Compound  Space group  System  Method  Remark  Result
AlH2(acac)/Ir(111)  -  acac: acetylacetonate  detailed balance with unit sticking on optB88-vdW//rev-vdW-DF2  the same calculation in rev-vdW-DF2 missed its lab check on binding energies; a bond is so stretched that an adsorbate may be little more than its pieces  log10 of the rate constant for desorption in s⁻¹ at 200 °C -20.8; log10 of the rate constant for desorption in s⁻¹ at 300 °C -14.1; log10 of the rate constant for desorption in s⁻¹ at 400 °C -9.4
L10 TiAl(111) with a flat, clean surface  -  lateral cell area of 111 Å²  r2SCAN meta-GGA  not checked against measurements  fraction of reflected electrons with conserved in-plane wavevector 1; proportion of electrons scattered into another band on reflection 0.03
amorphous InGaZnO4 of low density (4.75 g/cm³)  -  O atom (neighbours Ga at 1.82 Å (which has 4 O), Zn at 1.94 Å (4 O), In at 2.04 Å (4 O)), defect-free, quenched sample 2  r2SCAN ΔSCF  not checked against measurements; a learned potential made the glass  O 1s chemical shift in binding energy, referenced to the average of all O sites in the defect-free film -0.13 eV
a vacancy of Mo beside O on S's site in free-standing monolayer 2H-MoS2  -  -  rev-vdW-DF2  not checked against measurements  formation energy when neutral (from O2 gas, bcc Mo and α-S) 5.47 eV
baddeleyite-type hafnium oxide  -  (La_Hf–H_i) defect complex, μ_tot(q = 0) = 0 μB, μ_tot(q = -1) = 1 μB  r2SCAN meta-GGA  one charge is never the lowest (negative U); one charge would lose its carrier to a band; such energies were too low in their lab check  vertical electron photoionization energy of the defect in charge state -1 0.67 eV
LuCuSn  P63mc  r2SCAN-relaxed structure  r2SCAN + spin-orbit coupling + Boltzmann transport with a constant mean free path  not checked against measurements  orbital contribution to the transverse MR ratio (3-axis avg., B·λ = 100 T·nm) 0.96 %; orbital contribution to the transverse MR ratio (3-axis avg., B·λ = 1000 T·nm) 64 %; longitudinal orbital MR (three-axis average, field × mean free path = 100 T nm) 0.15 %; longitudinal orbital MR (three-axis average, field × mean free path = 1000 T nm) 5.0 %
Mo(110) with 5.4×10¹⁴ cm⁻² Cl adsorbed on the terrace  -  etch step *MoCl4 + *Cl → MoCl5(g) (the Mo is an adatom, and takes Cl from the terrace), A = 1.12 nm² per surface cell  rev-vdW-DF2//r2SCAN+rVV10  not checked against measurements; the open-shell product is less sure  effective activation energy E_a,eff (largest uphill climb from any state to a later one, desorption included) 5.80 eV
amorphous In-Ga-Zn oxide (In:Ga:Zn = 4:2:3)  -  O atom (bonded to 2 In and 2 Zn; 2.57 Å from the defect) at an O vacancy holding one H (charge +1; as H on metal; the missing O was bonded to 2 In and 2 Zn; nearest metals Zn at 1.8 Å, Zn at 1.9 Å, In at 2.0 Å, In at 2.6 Å and In at 3.7 Å)  HSE06 on r2SCAN geometries  such values missed their lab check; a learned potential made the glass  C_Q(¹⁷O) 2.20 MHz
Ir_2 on O-terminated TiN(111), O filling every site of the next N layer  -  -  r2SCAN+rVV10  an idealized termination; this method missed its lab check; reactions weren't searched for, so a lower one may exist  relative energy of the surface-bond-cleaving geometry versus the lowest-lying intact geometry -1.37 eV
HfO2/SiO2 gate stack on Si0.75Ge0.25(001) biaxially strained to Si  -  Si atom (bonded to 4 O at 1.60 to 1.64 Å; 3.0 Å into the amorphous SiO2 from the Si0.75Ge0.25/SiO2 interface at the channel's upper face) in a stack  HSE06 ΔSCF  atoms' shifts narrowly missed their lab check; one small model of the interface; the alloy is an ordered stand-in; the frozen core made Si's shifts 12% too large in test molecules; includes this model's interface dipole  core-level shift (CLS) of Si 2p from its mean binding energy at interior sites of the Si0.75Ge0.25 3.97 eV
clean tungsten (110) surface  -  dicarbonyl(methylcyclopentadienyl)(nitrosyl)molybdenum adsorbed on a full inhibitor layer of (dimethylamino)trimethylsilane (bound by SiMe3(NMe2) → SiC5H14N* + ½ H2; 2.0 per nm²), less one molecule per cell,, slab cell with a surface area of 1.48 nm²  optB88-vdW//r2SCAN+rVV10  not checked against measurements  molecular adsorption energy (negative if bound) -5.54 eV
amorphous In-Zn oxide (In:Zn = 1:5)  -  Zn atom (neighbours O at 1.91, 1.99, 2.04 and 2.18 Å; H at 1.73 Å; nearest metal Zn at 2.84 Å; 1.73 Å from the defect) at interstitial H (charge 0; as H on metal; nearest metals Zn at 1.7 Å, Zn at 1.8 Å, Zn at 2.9 Å, Zn at 3.2 Å and Zn at 3.2 Å)  LAK on r2SCAN geometries  a learned potential made the glass; the isotropic part lacks core polarization; this form is never the stable one in HSE06  isotropic part of the ⁶⁷Zn hyperfine interaction -22.6 MHz; ⁶⁷Zn hyperfine coupling A_xx (smallest-magnitude principal value) -6.0 MHz; ⁶⁷Zn hyperfine principal value (intermediate in magnitude) -24.7 MHz; principal ⁶⁷Zn hyperfine coupling constant of largest magnitude -37.0 MHz
Si(111):F (1 F per top Si)  -  etch step (*Si)3SiF + NH3(g) → (*Si)3Si(NH2) + HF(g) (NH3 replacing F), 1.15 nm² slab model  RPBE//r2SCAN+rVV10  not checked against measurements  initial-state adsorption energy E_ad (negative for binding) 0.24 eV; E(separated products) − E(separated reactants) 0.62 eV; energy of reaction from infinitely separated reactants to surface-bound products prior to desorption 0.74 eV; desorption energy E_des of the volatile product -0.12 eV
Al3Sc  Pm-3m  F trapped at a vacancy of Al, F next to 1 Al and 2 Sc  RPBE on rescaled r2SCAN geometries  not checked against measurements  interstitial F–vacancy binding energy without zero-point correction (positive = attractive) 1.17 eV; F–vacancy binding energy (relative to interstitial F, positive for attraction, with r2SCAN ZPE correction) 1.17 eV
free-standing (110) slab of tetragonal (P42/nmc) Hf0.5Zr0.5O2 with 6 cation layers  -  indexing cell 3.6 × 3.6 × 5.2 Å, alternate-plane Hf/Zr order, substitution per face: 2 × (2 F for one O) per 26 Å²  r2SCAN+rVV10  the same calculation in HSE06 missed its lab check; it may have no barrier to the lower form; only metastable; the k-mesh can miss a band edge  IE from the bulk valence band edge (two-face mean) 8.32 eV
gas-phase dissociative ionization e⁻ + HfCp(NH2) → HfCp⁺ + NH2 + 2 e⁻  -  -  CCSD(T)//ωB97X-D3(BJ)  not checked against measurements; a ground state's spin is unsure  thermodynamic energy threshold E_thr at 0 K 10.54 eV
antipolar orthorhombic (Pbca) HfO2 with Al on 12.5% of the cation sites and compensating vacancies on 3.12% of the O sites, with the dopants filling adjacent cation planes in turn, normal to the polar phase's b axis  -  stress-free, Hf28Al4O62 cell  r2SCAN+rVV10  not checked against measurements  relative energy with respect to the ferroelectric Pca2_1 phase 4.5 meV per formula unit
gaseous OsO⁻  -  quartet, anion of: osmium monoxide  r2SCAN-D4//ωB97X-D3(BJ)  the doublet is spin-contaminated, so the true gap may differ much  doublet–quartet electronic energy gap (E_D − E_Q) 0.40 eV
bulk GaAs (F-43m) in which Te substitutes for 6.25% of the As (N_Te = 1.4×10²¹ cm⁻³)  -  without spin-orbit coupling, periodic arrangement of neutral dopant atoms, undoped bulk r2SCAN cell dimensions  LAK on r2SCAN geometries  not checked against measurements  energy of the L valley above the CBM (undoped) 0.276 eV; conduction valley shift (E_L − E_c)_doped − (E_L − E_c)_undoped -0.031 eV
RuF3 + O⁺ + 2e⁻ channel in the electron ionization of gas-phase RuOF3  -  -  B2GP-PLYP-D3(BJ)//ωB97X-D3(BJ)  not checked against measurements  thermodynamic energy threshold E_thr at 0 K 17.91 eV
the gas-phase silylation TaCl5 + SiHCl3 → Ta(SiCl3)Cl4 + HCl  -  -  PW6B95-D3(BJ)//ωB97X-D3(BJ)  not checked against measurements  enthalpy change from reactants to products at 298 K 111.3 kJ mol⁻¹
3C-SiC  F-43m  Hf on C's site  DD-RSH-CAM  -  lowest value of q among the stable charge states 0.00 e
chain-C6 adsorbed on Ru(0001)  -  chain-C6: a chain of bare carbon atoms  rev-vdW-DF2  -  net Bader charge of the adsorbate -1.47 e; work-function difference between the surface with and without the adsorbate, one adsorbate per 1.02 nm² -0.19 eV; highest-frequency harmonic mode of the adsorbate 1849 cm^-1
(0001) face of wurtzite-structure ZnO after hydroxylation, carrying 5.6 OH bridges per nm²  -  C atom (in C2H6Ga; bonded to 3 H and Ga; one of 2 alike) of the adsorbed product of the step O-H* + GaMe3 → O-GaMe2* + CH4, areal coverage of 0.92 per square nanometer  r2SCAN+rVV10  the slab has an unscreened polarization field; the product may have lower forms  r(C-H) 1.09 Å; r(C-Ga) 1.97 Å; perpendicular height above the outermost heavy atom of the adsorbate-free substrate 2.8 Å
Pca2_1 ZrO2 (001) slab in vacuum (6 cation layers)  -  polar axis c, in-plane lattice relaxed, with areas as cut, with 1 × (OH⁻ added on the positive face and H⁺ added on the negative face) per 27 Å² cell  r2SCAN+rVV10  not checked against measurements  (d_1,2 − d_bulk)/d_bulk for cation planes numbered from the +P face -3.9 %; (d_2,3 − d_bulk)/d_bulk for cation planes numbered from the +P face -0.3 %; (d_3,4 − d_bulk)/d_bulk for cation planes numbered from the +P face -0.5 %; (d_4,5 − d_bulk)/d_bulk for cation planes numbered from the +P face 0.7 %; (d_5,6 − d_bulk)/d_bulk for cation planes numbered from the +P face -1.2 %
bcc V(110) / bcc Mo(110) junction  -  bottom → top, ε_max = 2.8%, close-packed rows ∥  r2SCAN meta-GGA  an idealized interface  lower vanadium net Bader charge per unit area 3.9 e/nm²; net Bader charge per unit area of the upper Mo -3.9 e/nm²
surface reaction SiI2N(C(CH3)(NCH3))(CH3)(ads) → SiIN(C(CH3)(NCH3))(CH3)(ads) + I(ads) on IrSi(011) with Si termination (lattice parameters b < a < c)  -  -  harmonic transition-state theory on r2SCAN+rVV10//rev-vdW-DF2  the same calculation in rev-vdW-DF2 missed its lab check on barriers; no saddle, as the path falls straight to the products  log10 of the rate constant of the forward reaction in s⁻¹ at 200 °C 11.2; log10 of the rate constant of the forward reaction in s⁻¹ at 300 °C 11.3; log10 of the rate constant of the forward reaction in s⁻¹ at 400 °C 11.4; base-10 logarithm of the per-site reverse rate constant in s⁻¹ at 300 °C and unit coverages 3.5
gas-phase dissociative ionization e⁻ + Ge(OMe) → Ge⁺ + OCH3 + 2 e⁻  -  -  CCSD(T)//ωB97X-D3(BJ)  not checked against measurements  thermodynamic energy threshold E_thr at 0 K 11.50 eV
neutral Cs atom interacting with a neutral Tl atom in vacuum  -  lowest electronic state found, classical scattering, repulsive part of the potential, Tl projectile on a stationary Cs target, lab-frame energy  scalar-relativistic r2SCAN  not checked against measurements  nuclear stopping cross section per target atom at a projectile energy of 254 eV 768 eV Å²; nuclear stopping cross section per target atom at a projectile energy of 761 eV 1480 eV Å²; nuclear stopping cross section per target atom at a projectile energy of 2538 eV 2870 eV Å²; nuclear stopping cross section per target atom at a projectile energy of 7613 eV 4780 eV Å²
CH3NHCH2 adsorbed on the Cu(111) surface  -  -  optB88-vdW//rev-vdW-DF2  the same calculation in rev-vdW-DF2 missed its lab check  formation energy E_f with respect to gaseous CH4, NH3 and H2 2.02 eV
TaBr5 + SiH2Cl2 → TaBr4Cl + SiH2BrCl (gas-phase ligand exchange)  -  -  PW6B95-D3(BJ)//ωB97X-D3(BJ)  not checked against measurements  enthalpy change from reactants to products at 298 K 3.6 kJ mol⁻¹
β-Si3N4(0001) with 6.0 NH2 and 6.0 NH per nm²  -  etch step (*N)2(*NH)Si(OH) + HF(g) → (*N)(*NH)SiF(OH) + *NH (HF breaking the Si-N back bond (to *N)), 1.50 nm² cell  r2SCAN+rVV10  charges from the smooth valence density  net Bader charge on the atoms originating from the gas, with the products adsorbed -0.43 e